First-principles data

Q: What does r2SCAN meta-GGA give for H5 Mg1 Rb3 (space group No. 140)?
A: The formation energy is -0.30 eV/atom.

Q: What does Boltzmann equation in the hybrid HSE06 give for calcium monoaluminate (space group No. 11)?
A: The share of the lattice thermal conductivity that is tunnelling between modes at 300 K by the Boltzmann equation in HSE06 is 3.62 %, the ratio of the best direction's lattice thermal conductivity to the worst's at 300 K by the Boltzmann equation in HSE06 is 1.81, the lattice thermal conductivity in its worst direction at 300 K by the Boltzmann equation in HSE06 is 11.57 W/(m K), the mean width of the phonons, as a share of their frequency, at 300 K by the Boltzmann equation in HSE06 is 1.10 % and the mean lattice thermal conductivity in HSE06 at 300 K is 15.97 W/(m K).

Task: estimate the HSE06 hybrid DFT result for Ruddlesden–Popper Sr3Sn2O7 (space group No. 36).
Answer: calculated least direct gap 4.30 eV, density 5.99 g/cm³ and energy above competing phases -1 meV/atom

Task: estimate the r2SCAN meta-GGA result for a (105)-oriented Cd1 Hf2 surface (space group No. 139).
Answer: surface energy 1.72 J/m2

Q: What does r2SCAN with spin-orbit coupling, by independent particles and with the shift to HSE06's gap, at long wavelengths give for Se4 Sn1 Te1 Tl2 (space group No. 140) (gap: HSE06, wavelength: 589, thickness: 500)?
A: The long-wave refractive index by independent particles with spin-orbit coupling is 3.57 and the long-wave birefringence by independent particles with spin-orbit coupling is 0.539.

Task: estimate the HSE06 hybrid DFT result for Bi2S3 (space group P21/c).
Answer: calculated least direct gap 1.22 eV
In the lab, Bi2S3 (Pnma) shows a smallest direct gap of 1.7 eV (electrodeposited film).

Task: estimate the r2SCAN meta-GGA result for As2 Gd2 Ni1 (space group No. 194).
Answer: volume 21.2 Å³/atom

Task: estimate the harmonic phonons (r2SCAN+U, with PBEsol+U's Born charges) result for nickel(II) selenate (space group No. 63).
Answer: lowest optical phonon at Γ (negative if imaginary) by r2SCAN+U 129 cm⁻¹, highest phonon at Γ without the LO shift by r2SCAN+U 939 cm⁻¹, lowest phonon among the waves that double the cell (negative if imaginary) by r2SCAN+U 88 cm⁻¹, most imaginary phonon (negative, or 0 if there is none) by r2SCAN+U 0 cm⁻¹, top of the phonon spectrum by r2SCAN+U 950 cm⁻¹ and mean phonon frequency by r2SCAN+U 406 cm⁻¹